* Sc2MoSi2 in P4/mbm, Ta substituting for Sc, 1 in 12: r2SCAN substitution energy 0.19 eV
* Mn2Co4AlGe in R-3m, Cu substituting for Mn, 1 in 8: r2SCAN substitution energy 1.15 eV